According to RPBE//r²SCAN+rVV10, the etch step HCl(g) → Cl (on 1 Hf) + H (on 1 O), with the surface's Hf-F and Hf-F formed, and O-Hf and Hf-F parted (HCl splitting its H-Cl bond, starting over Hf and O) on HfO2(-111) (monoclinic, fluorinated surface, 18.3 F/nm²) (in-plane supercell area: 1.31 nm2) (remark: not checked against measurements; a higher saddle may lie on the way; the saddle covers only a later part of the step; the saddle covers only part of the step; the surface is metastable, as it has a lower form) has a reverse barrier of -0.07 eV.
At the RPBE level, a near-interface Si dangling bond with two Si and one Ge back-bonds at SiO2 on Si-strained Si0.5Ge0.5(001) (0.8 Å into the Si0.5Ge0.5 from interface 2, total charge 0, reaction: Si• + NH3 → Si-NH2 + H) (remark: one path at one site in one model; the bonds that change differ from those named; the released atom ends up bonded, not free; not checked against measurements) shows a reverse barrier of 0.73 eV.
According to HSE06-D3(BJ)//r²SCAN+rVV10 with a ωB97M-V cluster correction, the etch step (*Si)(*SiH)2Si• + SF4(g) → (*Si)(*SiH)2SiF + SF3(g) (the dangling bond taking F from SF4) on Si(110) surface with each topmost Si atom bonded to one H atom (lateral cell size: 1.25 nm²) (remark: r2SCAN+rVV10 missed its lab check on barriers; its electronic state is in doubt; semilocal DFT tends to lower or remove radicals' barriers) has a reverse barrier (from the adsorbed products) of 2.14 eV.
At the r²SCAN+rVV10 level, the reaction O-H* + Ga(NMe2)3 → O-Ga(NMe2)2* + HNMe2 (first ligand exchange) on hydroxyl-terminated β-Ga2O3(010), 5.8 terminal OH and 5.8 bridging OH per nm² (1.37 nm² simulation cell) (remark: this method missed its lab check on barriers; a higher saddle may lie on the way; other bonds change too; the saddle covers only a later part of the step; the saddle covers only part of the step) shows a reverse barrier (from the adsorbed products) of 0.22 eV.
At the r²SCAN+rVV10 level, the ligand transfer O* + SiF4 → O-SiF3* + F*, which hands F to a top Mg atom (originally bonded to 5 O) on bare MgO(100) surface (in-plane supercell area: 1.41 nm2) (remark: not checked against measurements; a higher saddle may lie on the way; a lower path may exist; includes a rearrangement of the surface; the saddle covers only a later part of the step; the saddle covers only part of the step; the saddle may be that of another motion) shows a reverse barrier of 0.04 eV.
According to HSE, an N dangling bond bonded to two Si, close to the interface of Si3N4 on (001) Si (1.6 Å into the amorphous Si3N4 from interface 1, total charge +1, reaction: N-H → bare N + H in a nearby bond) (remark: one path at one site in one model; the bonds that change differ from those named; the products have a lower arrangement; a carrier stays in the bands, so the reacting atoms have another charge; not checked against measurements) has a reverse barrier of 0.57 eV and a reaction energy (final less initial state) of 1.87 eV.
At the rev-vdW-DF2//r²SCAN+rVV10 level, the reaction O-H* + HfCl4 → O-HfCl3* + HCl (first ligand exchange) on hydroxylated monoclinic ZrO2(001) with 7.5×10¹⁴ cm⁻² bridging OH groups (1.07 nm² simulation cell) (remark: r2SCAN+rVV10 missed its lab check on barriers; a higher saddle may lie on the way; a lower path may exist; the saddle covers only a later part of the step; the saddle covers only part of the step) shows a reverse barrier (from the adsorbed products) of 0.60 eV.
At the RPBE//r²SCAN+rVV10 level, the etch step *Ga + *SbH2 + HCl(g) → *Ga-Cl + SbH3(g) (HCl turning SbH2 into SbH3; once the site has reacted with 2 HCl) on bare GaSb(110) (1.58 nm² cell) (remark: not checked against measurements; a higher saddle may lie on the way; the saddle covers only a later part of the step; the saddle covers only part of the step) shows a reverse barrier (from the adsorbed products) of 0.16 eV.
At the ωB97M-V//r²SCAN+rVV10 level, the reaction OH* + phenol → OPh* + H2O (surface group's replacement) on hydroxylated (0001) surface of hexagonal La2O3 with 10.0 OH groups per nm² (1.20 nm² simulation cell) (remark: not checked against measurements; a barrierless path may exist; a higher saddle may lie on the way; the product isn't quite the equation's; the saddle covers only a later part of the step; the saddle covers only part of the step) shows a reverse barrier (from the adsorbed products) of 0.20 eV.
According to r²SCAN+rVV10, the etch step (*N)2(*NH)Si(NH2) + HF(g) + NH3(g) → (*N)2SiF(NH2)···*NH2 + NH3(g) (HF adding across the Si-N back bond (to *NH), with NH3 as the proton's relay) on amorphous Si3N4 with 4.3 NH2 and 4.3 NH per nm² (at the Si that starts bonded to N at 1.71, N at 1.71, N at 1.81 and N at 1.85 Å, 1.16 nm² cell) (remark: this method missed its lab check on barriers; a higher saddle may lie on the way; a lower path may exist; its edge-sharing tetrahedra may be unusually reactive; one patch of a glass that a learned potential made; one site of one small amorphous model; other bonds change too; the saddle covers only a later part of the step; the saddle covers only part of the step; the surface is metastable, as it has a lower form) has a reverse barrier (from the adsorbed products) of 2.91 eV.
At the r²SCAN+rVV10 level, the reaction NH2* + H* → NH3(g) (recombinative desorption) at two neighbouring top atoms (In-NH2 and In-H) on H-terminated InN(0001) apart from the reaction site (H coverage of 3/4 monolayer, surface supercell of 1.30 nm²) (remark: this method missed its lab check on barriers; a structure isn't fully relaxed; its electronic state is in doubt; the surface rearranged as it relaxed) shows a reverse barrier (from the adsorbed products) of 1.47 eV and an overall barrier (largest rise from any state to a later one, desorption included) of 1.47 eV.
According to r²SCAN+rVV10, a Ge dangling bond back-bonded to three O atoms near the GeO2/Ge(001) interface (3.7 Å into the amorphous GeO2 from interface 2, total charge 0, reaction: Ge-H + HCl → Ge-Cl + H2) (remark: one path at one site in one model; an end point may not be fully relaxed; not checked against measurements) has a reverse barrier of 2.01 eV.